Calculated properties

Sr4CaAl9 intermetallic in R-3m, No. 166, neutral Ca self-interstitial (Ca_i), 28-atom simulation cell, with respect to the elemental phases by PBEsol → defect formation enthalpy ΔH_f 0.46 eV
tantalum niobium molybdenum carbide (TaNbMo2C2) in P3m1, No. 156, neutral vacancy on the C sublattice (VC) (next to 3 Mo and 3 Ta), 24 atoms per supercell by LDA → D(E) averaged from about 0.4 eV below to about 0.4 eV above E_F 0.559 states/eV per atom
Rh3Sn intermetallic in I4/mmm, No. 139, substitutional Cd impurity at the Sn site (CdSn), 1/8 substitution by r2SCAN → lattice constant a 3.990 Å, lattice constant c 7.608 Å, mean dopant–neighbour distance over the 12 closest atoms 2.790 Å, change in average atomic volume -0.117 %
Zr2TiNi in P4mm, (110) surface, 4.4 Å film by vdW-DF3-opt2 → work function Φ 4.07 eV
AlGa7Se6S2 in P3m1, No. 156, neutral vacancy on the Ga sublattice (VGa) (site 4 of 7), 48 atoms per supercell by HSE06+D3(BJ) → calculated largest energy gap near the Fermi level 0.775 eV, calculated ε(lowest unoccupied) − ε(highest occupied) 0.000 eV
B-Ta2O5 in C2/c, No. 15, (001) slab, thickness t = 8.0 Å by PBEsol → average nearest-neighbor distance 1.847 Å, z_max − z_min of the slab's atomic positions 9.140 Å, minimum nearest-neighbour distance 1.745 Å
zirconium indium telluride (Zr4InTe8) in R-3m, No. 166, neutral vacancy on the Zr sublattice (VZr) (site 1 of 2), 26-atom simulation cell, with respect to the elemental phases by PET-OMAD-S (machine-learned potential) → defect formation enthalpy ΔH_f 3.02 eV
hafnium nickel silicide (HfNiSi2) in P4/nmm, No. 129, substitutional Ag impurity at the Ni site (AgNi), 1/8 substitution by r2SCAN+rVV10 (remark: doubtful: it includes the strain energy of another functional's geometry) → substitutional energy 2.22 eV
calcium nickel oxide (Ca2Ni3O8) in C2/m, No. 12, (110) slab, thickness t = 15.0 Å by HSE06 → VBM depth below vacuum 6.45 eV
Mn2FeGa intermetallic in F-43m, No. 216, (110) slab, thickness t = 4.0 Å by HSE06 → D(E) averaged from about 0.2 eV below to about 0.2 eV above E_F 0.308 states/eV per atom, spin polarization near the Fermi level 22.37 %, maximum atom-resolved spin moment 4.073 μ_B
Hf2Au8Zn intermetallic in Immm, No. 71, (001) slab, thickness t = 19.0 Å by r2SCAN → average nearest-neighbor distance 2.705 Å, z_max − z_min of the slab's atomic positions 17.26 Å, minimum nearest-neighbour distance 2.532 Å
ordered W0.75Mo0.25S2 in Pm, No. 6 by r2SCAN+D3(BJ) → volume 17.9 Å³/atom
lead zinc sulfide (Pb3Zn2S5) in C2/m, No. 12 by r2SCAN → E_form -0.65 eV per atom
Nb2Co7 intermetallic in C2/m, No. 12 by PET-OMat-S (machine-learned potential) (remark: doubtful) → min. optical phonon freq. at Γ (imag. as negative) 85.03 1/cm
CoNi2, (0001) film, about 12 Å thick ({111} on the underlying cubic axes) by MVS → magnetic moment per atom 1.15 μ_B/atom
Sn2Si3Ge2C in Pm by PET-OMat-S (machine-learned potential) → Hill-averaged shear modulus G_H 36.48 GPa, modulus of elasticity (Hill average) 92.97 GPa, highest Γ-point phonon frequency of the simulation cell 629.0 1/cm, excess enthalpy over a mechanical mixture of Pm Sn2Ge5C and Pm Sn2Si5C -15.72 meV per atom, VRH Poisson's ratio 0.274, Vickers hardness predicted by an empirical model 5.509 GPa